DFT-HSE06 gives Au3Hf2Rh (110) (space group P4mm, #99) (film thickness 4.9 Å) (remark: doubtful) a N(E) within ~0.2 eV of EF of 0.447 states/eV per atom.
r2SCAN+rVV10 predicts that the point defect Pb_Zr^× in lead zirconium oxide (PbZrO3) (space group Imma, #74) (30-site supercell) has a calculated maximum gap around the Fermi energy of 2.455 eV and a calculated HOMO-LUMO gap of 2.455 eV.
HSE12 predicts that InLa2Rh2 (space group P4/mbm, #127) has a calculated bandgap of 0.00 eV.
DFT-r2SCAN predicts that AgBa2Sn4Zn3 (space group P-4m2, #115) has a unit cell dimension a of 4.770 Å and a length of lattice vector c of 11.38 Å.